We ran r²SCAN on a (001)-oriented slab of AgCu (approximately 9 Å thick) and found that its electron work function is 4.42 eV.
When B-phase VO2(100) (17.2 Å thick film) is calculated with MACE-MPA-0 (machine-learned potential), the surface energy σ is 0.74 J m⁻².
When a neutral Al-on-W antisite in WAl5 (P6322) (36-atom cell) is calculated with GGA-PBE, the average DOS within approximately ±0.4 eV of the Fermi level is 0.292 states/eV per atom.
We ran LDA on a (0001)-oriented slab of NbSi2 (approximately 13 Å thick, with Ta on the outermost Nb sites) and found that its electron work function is 4.48 eV.
We ran GGA-PBE on ScPb2NbO6 (Amm2) and found that its formation energy is -2.32 eV atom⁻¹.
When the (11-20) surface of MgZn4S5 (R3m) (3.9 Å film) is calculated with LDA+U, the EA is 3.51 eV.
We ran GGA-PBEsol on Cu substituting for Ru (site 1 of 3) in Ru3Ir5 (Amm2) (16.7% Cu) and found that its average DOS within approximately ±0.4 eV of the Fermi level is 0.950 states/eV per atom.
When HfTiO4 (I41md) is calculated with GGA-PBEsol, the cell volume per atom is 11.3 Å³ per atom.
We ran AM05 on Cu substituting for Ni in CsNiCl3 (P63/mmc) (16.7% Cu) and found that its total magnetization of the cell is 9 μ_B and its maximum local spin moment is 1.395 μ_B.
When Sn-site In (InSn) in ZrSnSe3Te (P3m1) (on 1 of 4 sublattice sites) is calculated with PBE+D3(BJ), the lattice parameter along the a axis is 3.833 Å, the unit-cell edge length c is 12.16 Å, the average distance from the dopant site to its 6 nearest neighbors is 2.745 Å and the volume change per atom is -1.111 %.
When Y4AgHg2In(11-20) (R-3m) (10.3 Å thick film) is calculated with LDA (remark: doubtful: it includes the strain energy of another functional's geometry), the surface energy σ is 1.32 J m⁻².
When Mn-site Ga (GaMn) in wolframite-type MnMoO4 (P2/c) (on 1 of 4 sublattice sites) is calculated with GGA-PBEsol (remark: not the ground state), the lattice parameter along the a axis is 4.622 Å, the b is 5.615 Å, the unit-cell edge length c is 4.941 Å, the average distance from the dopant site to its 6 nearest neighbors is 2.009 Å and the volume change per atom is -1.711 %.
When a two-dimensional crystal of HfPtSSe3 (Pm) (1 layer thick) is calculated with LDA (remark: doubtful), the ionization potential (IP) is 5.56 eV.
We ran WC on Li3FeF6 (P-31m) (remark: doubtful) and found that its calculated widest DOS gap near the Fermi level EF is 1.345 eV.
When a neutral C vacancy (site 2 of 6) in SnSi5C6 (P3m1) (48-atom cell) is calculated with HSE, the calculated widest DOS gap near the Fermi level EF is 0.584 eV and the calculated HOMO-LUMO gap is 0.584 eV.
We ran GGA-PBE on a neutral Sb vacancy (site 5 of 5) in Ga4AlSb5 (Cm) (30-atom cell, from the pure elements) (remark: doubtful) and found that its formation energy E_f is 3.10 eV.
When N-site Se (SeN) (next to 6 Sc) in Sc5AlN6 (C2/m) (on 1 of 12 sublattice sites) is calculated with SevenNet-0 (machine-learned potential), the substitution energy E_sub is 3.02 eV.
We ran GGA-PBEsol on a neutral Al vacancy defect (VAl) in GaAlAsSb (R3m) (28 atoms/cell) and found that its average displacement of first-nearest-neighbor atoms away from the defect site is -0.238 Å and its largest atomic shift in the host crystal is 0.470 Å.
We ran GGA-PBE on HfZrO4(010) (P21/m) (7.1 Å thick film) (remark: doubtful: it includes the strain energy of another functional's geometry) and found that its surface energy σ is 1.01 J m⁻².
When neutral interstitial N (N_i) in beta-Si3N4 (supercell of 28 atoms, under silicon-rich conditions) is calculated with GGA-PBEsol, the formation energy E_f is 7.17 eV.
We ran LDA on PtPdSe2S2(010) (P21/c) (11.1 Å thick film) and found that its surface energy σ is 0.92 J m⁻².
When the (010) surface of SnGe2SeTe2 (Cm) (6.3 Å film) is calculated with GGA-PBE, the EA is 4.06 eV.
When S-site Bi (BiS) (site 5 of 5) in Mo4S5Se3 (P3m1) (on 1 of 15 sublattice sites) is calculated with revPBE (remark: doubtful: it includes the strain energy of another functional's geometry), the substitution energy E_sub is 2.15 eV.
We ran revPBE on AlGa3P4 (P-43m) and found that its excess enthalpy over a mechanical mixture of F-43m GaP and F-43m AlP is 1.680 meV/atom.
When a (010) film of W2GeSi3 (about 12 Å thick ({110} on the underlying tetragonal axes), with Pd for the outermost Ge) is calculated with GGA-PBE, the electron work function is 4.64 eV.
We ran LDA on Hg-site Li (LiHg) in PbHgSTe (R3m) (on 1 of 8 sublattice sites) and found that its lattice parameter along the a axis is 4.729 Å, its unit-cell edge length c is 18.49 Å, its average distance from the dopant site to its 4 nearest neighbors is 2.670 Å and its volume change per atom is -0.042 %.
We ran HSE06@PBE on the (010) surface of Sr2CN2Cl2 (C2/m) (4.2 Å film) and found that its ionization potential (IP) is 6.02 eV.
When AuCu2AsSe3S (Cm) is calculated with GGA-PBE, the formation energy is -0.06 eV atom⁻¹.
We ran HSE06@PBE on Ga5P2As3(100) (Imm2) (3.9 Å thick film) (remark: doubtful: the k-points may have missed a band edge, or a crossing of bands) and found that its EA is 3.38 eV.
We ran PBE+D3(BJ) on a neutral Ge vacancy (site 5 of 5) in Ge5SiN8 (Pm) (28-atom cell, from the pure elements) (remark: doubtful: it includes the strain energy of another functional's geometry) and found that its formation energy E_f is 8.94 eV.
We ran vdW-DF-cx on V substituting for Mo (site 1 of 2) in TaMoN2 (P-3m1) (1 in 8) (remark: doubtful: it includes the strain energy of another functional's geometry) and found that its substitution energy E_sub is -1.17 eV.
When MgCdPb2O4 (I4mm) is calculated with r²SCAN+rVV10, the cell volume per atom is 17.5 Å³ per atom.